{"compound": "half-Heusler ZrPdSn", "method": "r²SCAN", "shear modulus [GPa]": 62, "Young's modulus [GPa]": 160}
{"compound": "Mg2IrAg", "space_group": "Fm-3m, cubic", "method": "r²SCAN", "shear modulus [GPa]": 32, "Young's modulus [GPa]": 87}
{"compound": "sodium hydroxide", "space_group": "I4/m, tetragonal", "method": "GGA-PBE", "shear modulus [GPa]": 5}
{"compound": "IrBe", "space_group": "Pm-3m, cubic", "method": "GGA-PBE", "shear modulus [GPa]": 134, "Young's modulus [GPa]": 343}